Calculations on a surface Ir atom (bonded to 9 Ir, and to C of the adsorbate; 0.2 Å above the adsorbate-free surface's top heavy atom; one of 2 alike) beside intact adsorbed aniline on bare Ir(111) (coverage 0.98 per nm²) with r2SCAN on r2SCAN+rVV10 geometries yield a ground-state Bader charge of Ir of 0.04 e and a Bader charge of Ir with the core hole (hole charge included) of -0.12 e.